Computed values

Compound & System & Functional & Remark & Arrhenius parameter Ea for the rate constant from the adsorbed state at 250 °C [eV] & log10 k_fwd (k_fwd in s⁻¹, adsorbed reactant) at 250 °C & log10 of the reverse rate constant in s⁻¹ at 250 °C & log10 of the reaction probability per surface collision at 250 °C \\
\hline
methylated amorphous SiO2 (a model of SiOCH), with 2.8 Si-CH3 and 1.4 OH per nm² & reaction O-H* + Ru(EtCp)(NC4H4) → O-Ru(EtCp)* + pyrrole (Ru(EtCp)(NC4H4) = (ethylcyclopentadienyl)(pyrrolyl)ruthenium) at a full inhibitor layer of (dimethylamino)trimethylsilane (bound by SiMe3(NMe2) + H* → SiC3H9* + C2H7N; 0.7 per nm²), 1.45 nm² cell, gas at 10 Pa & transition-state theory on optB88-vdW//r²SCAN+rVV10 & not checked against measurements; from a constrained structure, not a true saddle; one patch of a glass that a learned potential made; the slab may have a lower form; the true top may be higher; with estimated vibrations & 0.99 & 2.3 & 11.7 & -12.0 \\